transition-state theory on r2SCAN+rVV10 gives the reaction Si-O + HCl → Si-Cl + H-O of one molecule with one Si-O bond in amorphous Si-O-C network in which 9% of the atoms are C and none are H (model stoichiometry Si<sub>42</sub>C<sub>10</sub>O<sub>64</sub>) (site selected for a low-energy activated complex, Si–O distance 1.7 Å, first shell of 3 O and 1 C for the attacked Si and 2 Si for the leaving O, Si–O–Si = 125°) (remark: not checked against measurements; the glass is a bond-switching model; no tunnelling or back reaction) a log10 of the prefactor in s⁻¹ (including the zero-point term, 900 °C) of 11.3.